Calculated properties

crystal  method  remark  result
BaO(100) [Fm-3m]/La4Ti3O12(10-14) [R-3] stack  r2SCAN+rVV10  -  ideal work of separation 1.05 J m⁻²; shortest interatomic distance across the interface 1.90 Å; interface dipole -1.71 eV
BN(110) [F-43m] on a SiC(110) [F-43m] substrate  r2SCAN+rVV10 with HSE06 band edges  -  VBO (BN relative to SiC) -1.09 eV; CBO (BN relative to SiC) 2.48 eV
inverse perovskite Ca3OSn  DFT-PBEsol  -  shear modulus 50 GPa; Young modulus 118 GPa
In0.125Ga0.875As/AlP on GaAs0.3125P0.6875(001)  HSE06 with spin–orbit coupling  -  CBO (AlP relative to In0.125Ga0.875As) -0.291 eV; VBO (In0.125Ga0.875As relative to AlP) 1.28 eV; computed band gap of In0.125Ga0.875As 1.19 eV; computed band gap of AlP 2.18 eV
Pnma MoO3(100) on P-31m BaSb2O6(10-12)  r2SCAN+rVV10  -  ideal work of separation 0.295 J m⁻²; shortest interatomic distance across the interface 2.35 Å; interface dipole -0.269 eV
WSi2 on InAs(110)  DFT (r2SCAN)  -  interface energy E_int 1.98 J m⁻²
ZnO(0001)A [P6_3mc]/InGaO3(0001) [P6_3/mmc] stack  r2SCAN+rVV10  -  ideal work of separation 1.79 J m⁻²; shortest interatomic distance across the interface 1.80 Å; interface dipole -0.118 eV
SrSe(100) [Fm-3m]/Rb2PtS2(011) [Immm] stack  r2SCAN+rVV10  -  ideal work of separation 0.322 J m⁻²; shortest interatomic distance across the interface 3.42 Å; interface dipole 0.815 eV
TiN(100) [Fm-3m]/SrS2(001) [I4/mcm] Schottky contact  r2SCAN+rVV10 with HSE06 band edges  this method failed a lab check: a barrier's change between two metals on one substrate  barrier height Φ_Bn 2.05 eV; barrier height Φ_Bp 0.330 eV
MgCl2(0001) [P-3m1] on a Rb2TeCl6(111) [Fm-3m] substrate  r2SCAN+rVV10 with HSE06 band edges  -  VBO (MgCl2 relative to Rb2TeCl6) -2.53 eV; CBO (MgCl2 relative to Rb2TeCl6) 1.39 eV
CsHgF3(110) [Pm-3m]/ZrMo2O8(001) [C2/c] stack  r2SCAN+rVV10  -  ideal work of separation 0.860 J m⁻²; shortest interatomic distance across the interface 2.04 Å; interface dipole -0.834 eV
monolayer Sb2Te3/VTe2  r2SCAN+rVV10  -  unrelaxed work of adhesion 0.276 J m⁻²; interface distance d 3.60 Å; contact work function 4.83 eV; shift of the vacuum level caused by the 2D overlayer -0.0801 eV